Computed values

Q: What does SevenNet-l3i5 (machine-learned potential) give for Al₃PAs₂ [P3m1] ((0001) plane strained biaxially by +0.5%)?
A: The strain energy per atom is 0.536 meV per atom and the mean in-plane stress (negative in compression) is 0.758 GPa.

Q: What does GGA-PBEsol give for full-Heusler AlCo₂Cr ((001) plane strained biaxially by +2.4%) (remark: doubtful)?
A: The strain energy per atom is 9.079 meV per atom.